Crystal, Space group, Method, Softest optical mode frequency at q = 0 (negative if unstable) [cm-1]
ordered Co2HfSi1.5Ge0.5, Amm2, PET-OMat-S (machine-learned potential), 84.64
FeGeReRh, F-43m, MACE-MPA-0 (machine-learned potential), 95.94